Simulation summary

Within r2SCAN, BrC2N2NiRb (I4/mmm) is found to have a magnetic moment of 0.0 μB/atom. Within r²SCAN+U, Li3Co4Cr3O10 (C2) is found to have a magnetic moment of 1.1 μB/atom. Within r2SCAN, AlO6TaTh (Cm) is found to have a magnetic moment of 0.0 μB/atom. Within r²SCAN+rVV10, B2K2MnO6 (R-3m) is found to have a magnetic moment of 0.0 μB/atom. B2O6ZnZr (P-31c) was studied in PBE, where its magnetic moment equals 0.0 μB/atom. IRuTh (P-3m1) was studied in r²SCAN+rVV10 (remark: the magnetic order is undecided), where its magnetic moment equals 0.0 μB/atom. Within rev-vdW-DF2, matlockite-type BiClO is found to have a magnetic moment of 0.0 μB/atom. Co3LiS4 (I-42m) was studied in r2SCAN, where its magnetic moment equals 0.2 μB/atom. Within r2SCAN, BeOs3Ta2 (P6_3/mmc) is found to have a magnetic moment of 0.0 μB/atom. Ba3BiI3 (Pm-3m) was studied in PBE, where its magnetic moment equals 0.0 μB/atom. Within r2SCAN, YbCo4P12 (Im-3) (remark: the magnetic order is undecided) is found to have a magnetic moment of 0.1 μB/atom. Within r²SCANh, Ba4Fe3TiO12 (Cm) is found to have a magnetic moment of 0.0 μB/atom. AlCrVZr (F-43m) was studied in r²SCAN+rVV10, where its magnetic moment equals 0.0 μB/atom. AsO4Yb (Cmcm) was studied in HSE06, where its magnetic moment equals 0.0 μB/atom. Within PBE, BeCuP (F-43m) is found to have a magnetic moment of 0.0 μB/atom. Within PBE, Cl2Mn (P2/m) is found to have a magnetic moment of 0.6 μB/atom. Within HSE06, BeFLiO4S (C2) is found to have a magnetic moment of 0.0 μB/atom. Within HSE06, Hf3O7Tl2 (P2_1/m) is found to have a magnetic moment of 0.0 μB/atom. Within LDA, CoSe (P6_3/mmc) is found to have a magnetic moment of 0.0 μB/atom. BaCsLa3SSb2SeTe (R3m) was studied in HSE06, where its magnetic moment equals 0.0 μB/atom. CaEuTe2 (Pnma) was studied in PBE, where its magnetic moment equals 1.8 μB/atom. Within PBE, N2Po2U3 (I4/mmm) is found to have a magnetic moment of 1.1 μB/atom. BLuRh3 (Pm-3m) was studied in PBE, where its magnetic moment equals 0.0 μB/atom. Within r2SCAN, NaSbTe2 (Cc) is found to have a magnetic moment of 0.0 μB/atom.